[r2SCAN meta-GGA] Cu (space group Fm3̄m, cubic), freestanding 0.72 nm (100) film, 4 atomic layers, with 7.8 H atoms/nm² adsorbed in an ordered layer on the top face: relaxed interlayer spacing (layers 1 and 2 from the top) = 1.819 Å, relaxed interlayer spacing (layers 2 and 3 from the top) = 1.806 Å, relaxed interlayer spacing (layers 3 and 4 from the top) = 1.745 Å